First-principles data

PBEsol gives ScGaP2O8 [No. 81] ((001) in-plane biaxial strain of +1%) a strain energy Es of 0.225 meV/atom and an avg. in-plane stress (+ = tension) of 0.244 GPa. GFN1-xTB (tight binding) predicts that CoNi3Si8 [C2/m] (+2.4% shear strain between [010] and [100]) has a strain energy Es of -6.681 meV/atom and a shearing stress (τ) of 0.116 GPa. PET-OMat-S (machine-learned potential) gives nickel monosilicide [No. 59] (+1.5% strain applied along the [010] axis) a strain energy Es of 0.690 meV/atom and a uniaxial stress (+ tensile, − compressive) of 1.372 GPa. GFN1-xTB (tight binding) predicts that Si4GeSn3 [P2] (+3% uniaxial strain along [010], other dimensions held) has a strain energy Es of 6.446 meV/atom and a uniaxial stress (+ tensile, − compressive) of 2.662 GPa. SevenNet-l3i5 (machine-learned potential) predicts that GaAl2B3N6 [P3m1] (+3% shear strain between [11-20] and [1-100]) has a strain energy Es of 0.574 meV/atom and a shearing stress (τ) of 0.483 GPa. MACE-MPA-0+D3(BJ) (machine-learned potential) gives Na2ClBr [No. 166] ((10-10) in-plane biaxial strain of +2%) a strain energy Es of 2.582 meV/atom and an avg. in-plane stress (+ = tension) of 0.847 GPa. PET-OMat-S (machine-learned potential) predicts that Si4C3Ge [No. 186] (-3% strain applied along the [0001] axis) has a strain energy Es of 14.33 meV/atom and a uniaxial stress (+ tensile, − compressive) of -12.11 GPa. MACE-MPA-0 (machine-learned potential) predicts that TaNb3C2N2 [No. 166] ((0001) in-plane biaxial strain of -1.6%) has a strain energy Es of 6.695 meV/atom and an avg. in-plane stress (+ = tension) of -5.880 GPa. MACE-MPA-0 (machine-learned potential) predicts that GeSi9 [No. 82] (-2.4% biaxial (001) strain at constant perpendicular cell length) has a strain energy Es of 14.96 meV/atom and an avg. in-plane stress (+ = tension) of -5.082 GPa. Tersoff (force field) gives 4H-silicon carbide [No. 186] (-2.4% biaxial (0001) strain at constant perpendicular cell length) a strain energy Es of 24.00 meV/atom and an avg. in-plane stress (+ = tension) of -16.24 GPa. SevenNet-l3i5 (machine-learned potential) predicts that Mg7Ti [No. 187] ((0001) in-plane biaxial strain of +0.75%) has a strain energy Es of 0.616 meV/atom and an avg. in-plane stress (+ = tension) of 0.591 GPa. MACE-MPA-0 (machine-learned potential) gives InGaAl2AsSb3 [No. 6] (-2% strain applied along the [010] axis) a strain energy Es of 2.245 meV/atom and a uniaxial stress (+ tensile, − compressive) of -1.211 GPa. PET-MAD-S 1.6 (machine-learned potential) predicts that Al2WMo [C2/m] (+2% biaxial strain in the (001) plane) has a strain energy Es of 14.65 meV/atom and an avg. in-plane stress (+ = tension) of 7.465 GPa. PBE+D3(BJ) predicts that palladium disulfide [No. 61] (-3% strain applied along the [001] axis) (remark: doubtful: the k-mesh, or the interpolation on it, may be too coarse) has a strain energy Es of 1.631 meV/atom and a uniaxial stress (+ tensile, − compressive) of -0.930 GPa. AM05 predicts that rutile SnO2 [P42/mnm] (+3.6% shear strain between [100] and [001]) has a strain energy Es of 3.929 meV/atom and a shearing stress (τ) of 2.734 GPa. PBE gives a 2D form of BiGe2SbS5 (ε_biax = +1.5% in plane) a strain energy Es of 3.459 meV/atom and a mean normal membrane stress (tension positive) of 2.419 N/m. PET-OMat-S (machine-learned potential) predicts that Co6PdNi [No. 6] ((001) in-plane biaxial strain of -4.5%) has a strain energy Es of 59.21 meV/atom and an avg. in-plane stress (+ = tension) of -20.58 GPa. PBE+D3(BJ) gives hafnium dioxide [No. 164] (under +1.8% shear between [11-20] and [0001]) a strain energy Es of 0.057 meV/atom and a shearing stress (τ) of 0.064 GPa. MACE-MPA-0 (machine-learned potential) gives SmPd2Ga2 [No. 139] (under uniaxial strain of -2.4% in the [100] direction, other dimensions fixed) a strain energy Es of 3.403 meV/atom and a uniaxial stress (+ tensile, − compressive) of -2.391 GPa. SevenNet-l3i5 (machine-learned potential) predicts that BaSrHf2O6 [P4/mmm] (+6.75% shear strain between [001] and [110]) has a strain energy Es of 17.08 meV/atom and a shearing stress (τ) of 5.615 GPa. PET-OMat-S (machine-learned potential) gives CrTiCN [Cm] (+3.6% uniaxial strain along [010]) a strain energy Es of 11.91 meV/atom and a uniaxial stress (+ tensile, − compressive) of 12.37 GPa. PET-OMat-S (machine-learned potential) gives WMoO6 [No. 85] (-2% strain applied along the [100] axis) a strain energy Es of 2.494 meV/atom and a uniaxial stress (+ tensile, − compressive) of -2.850 GPa. MACE-MPA-0 (machine-learned potential) gives fluorite-type platinum dialuminide ((001) in-plane biaxial strain of -1%) a strain energy Es of 1.266 meV/atom and an avg. in-plane stress (+ = tension) of -1.150 GPa. MEAM (force field) gives MnCo7 [No. 35] (under uniaxial strain of +3% in the [100] direction, other dimensions fixed) a strain energy Es of 8.786 meV/atom and a uniaxial stress (+ tensile, − compressive) of 8.126 GPa. PBE predicts that KLiTe [P4/nmm] (-2% biaxial strain in the (001) plane) has a strain energy Es of 3.234 meV/atom and an avg. in-plane stress (+ = tension) of -0.769 GPa. LDA predicts that Pb4SSeTe2 [No. 12] (-0.75% strain applied along the [100] axis) has a strain energy Es of 0.247 meV/atom and a uniaxial stress (+ tensile, − compressive) of -0.347 GPa. MACE-MPA-0 (machine-learned potential) gives Ti5Ge3 [No. 193] ((0001) in-plane biaxial strain of -2%) a strain energy Es of 14.22 meV/atom and an avg. in-plane stress (+ = tension) of -7.248 GPa. PW91 gives chromium mononitride [No. 139] (-2.4% strain applied along the [110] axis) (remark: doubtful: it includes the strain energy of another functional's geometry) a strain energy Es of 8.510 meV/atom. r2SCAN gives Sn2GeSi [P-4m2] (-0.5% uniaxial strain along [110]) a strain energy Es of 0.177 meV/atom and a uniaxial stress (+ tensile, − compressive) of -0.364 GPa. MACE-MPA-0 (machine-learned potential) predicts that TaNbN2 [No. 40] ((100) in-plane biaxial strain of +0.8%) has a strain energy Es of 3.486 meV/atom and an avg. in-plane stress (+ = tension) of 6.317 GPa. PBE gives RbKMg2F6 [No. 123] ((001) in-plane biaxial strain of -1.6%) a strain energy Es of 3.057 meV/atom and an avg. in-plane stress (+ = tension) of -2.266 GPa. PET-OMat-S (machine-learned potential) predicts that TaNbC2 [No. 174] ((0001) in-plane biaxial strain of +1.6%) has a strain energy Es of 9.894 meV/atom and an avg. in-plane stress (+ = tension) of 7.819 GPa.